## solid Ge2H6S (SMILES [GeH3][S][GeH3]), molecular crystal, space group Pbcn, 8 formula units per primitive cell, hypothetical packing copied from the Si analogue
r2SCAN+rVV10//rev-vdW-DF2 results
remark: the same calculation in rev-vdW-DF2 missed its lab check on differences between like compounds; melting and decomposition are ignored
log10 of the vapor pressure in Pa (-100 °C): -2.2
log10 of the vapor pressure in Pa (-50 °C): 1.6
log10 of the vapor pressure in Pa (0 °C): 3.9
log10 of the vapor pressure in Pa (25 °C): 4.8
sublimation temperature at a vapor pressure of 1 Torr: 233 K

## InGaZnO4 in a low-density amorphous state at 5.24 g/cm³, O atom (bonded to 3 In and 1 Zn; to 2 In and 2 Zn without the defect; 3.03 Å from the defect) at an O vacancy holding one H (charge -1; as H on metal; the missing O was bonded to 2 In and 1 Zn; nearest metals In at 1.6 Å, In at 1.8 Å, Zn at 2.2 Å, Zn at 2.6 Å and In at 3.4 Å)
LAK on r2SCAN geometries results
remark: such values missed their lab check; a learned potential made the glass; metals trap two of the electrons, and in HSE06 such forms are almost never as stable as charge +1
quadrupole coupling C_Q of ¹⁷O: 2.03 MHz

## Hf adatom on Ta(110)
RPBE results
remark: the same calculation in r2SCAN+rVV10 missed its lab check on barriers
hopping diffusion barrier in the easiest direction: 0.368 eV

## the gas-phase oxidative addition Ir(MeCp) + SiH2Cl2 → Ir(SiH2Cl)(MeCp)Cl
ωB97X-D3(BJ) results
reaction entropy at 298 K and 1 bar: -185.3 J/(mol K)
zero-point contribution to the reaction enthalpy: 7.3 kJ/mol

## Al(CH3)3(ads) on Br-precovered Mo(110) with an Br areal density of 5.3 × 10^14 cm⁻², A = 1.12 nm²
RPBE//rev-vdW-DF2 results
remark: the same calculation in rev-vdW-DF2 missed its lab check on clean surfaces; the layer rearranges into a higher form than its reference, and a lower one may exist; an adsorbed state may be short-lived
adsorption energy (negative if bound): 0.65 eV
change in adsorption energy from the clean surface (positive if weaker): 1.22 eV

## aqueous cleavage of the Si-O bond of Si(CH3)3-OSi(OH)3 (a cluster model of a silylated oxide or low-k film) by water (helped by H2PO4⁻), adduct-free direct pathway, 1 M etchant, 3 added explicit waters
ωB97M-V/SMD//B3LYP-D4 results
remark: this method missed its lab check
Gibbs energy barrier at 25 °C (largest rise from the reactants or any minimum reached first): 107.5 kJ/mol
log10 of the Eyring rate per bond in s⁻¹ (25 °C, 1 mol/L of etchant): -6.0
log10 of the second-order Eyring rate constant per bond in L mol⁻¹ s⁻¹ (25 °C, dilute limit): -6.0

## the reaction Ru(acac)3(g) + 2 AlH3(N(CH3)3)(g) → Ru(s) + 2 AlH2(acac)(g) + Hacac(g) + 2 N(CH3)3(g) + 1/2 H2(g), Hacac: acetylacetone (enol), acac: acetylacetonate
RPBE//rev-vdW-DF2 results
remark: this method missed its lab check, putting depositions too far uphill
electronic reaction energy: -3.90 eV
reaction free energy with each gas at 1 bar (200 °C): -5.90 eV
reaction free energy with each gas at 1 bar (300 °C): -6.29 eV
reaction free energy with each gas at 1 bar (400 °C): -6.68 eV

## gaseous WOF⁻, triplet, anion of: fluorooxotungsten
ωB97X-D3(BJ) results
remark: a ground state's spin is unsure
zero-point energy: 0.100 eV

## pristine RuAl (110) facet, surface Ru atom (bonded to 6 Al and 4 Ru, and to C and W of the adsorbate; 0.1 Å above the adsorbate-free surface's top heavy atom; one of 2 alike) beside reacted W(CO)6 (split into C4O4W (on Al and Ru) and 2 × CO (on Ru)), adsorbate coverage of 1.00 per nm²
RPBE ΔSCF on r2SCAN+rVV10 geometries results
remark: its lab check passed, but had no case like this; other products may be lower
core-level Ru 3d5/2 binding-energy shift (relative to the substrate's own line): 0.47 eV

## interstitial H in amorphous In-Ga-Zn oxide (In:Ga:Zn = 5:1:6), 162-atom sample no. 6
HSE06 (relaxed in HSE06) results
remark: a learned potential made the glass; not checked against measurements; the RPA puts such levels lower in energy
transition level below conduction band (+1/-1, between each charge's most stable site, counting only the hydride at -1): -0.92 eV
transition level below conduction band (+1/-1, between each charge's most stable site): -0.70 eV

## Cl at the Rh(111)/TaN(0001) coincidence interface with Ta-terminated WC-type TaN, substitutional on Rh (1.3 Å from the interface plane, one solute per 1.00 nm²), 16:13 commensurate cells, misorientation 13.9°, TaN strains 1.5% and 1.5%
r²SCAN results
remark: not checked against measurements; an idealized interface, with no sites tried inside the TaN
segregation energy from a substitutional site in bulk Rh (negative if bound): -0.44 eV

## rutile TiO2 codoped with 4 Al_Ti and 4 Sb_Ti per 8 f.u., minimum-energy configuration among those sampled, fully optimized, P-421m symmetry, axes as in undistorted rutile, ordered a ≤ b
GGA-PBEsol results
remark: not checked against measurements
lattice constant a: 4.552 Å
lattice constant b: 4.552 Å
lattice constant c: 2.993 Å
volume per formula unit: 31.01 Å³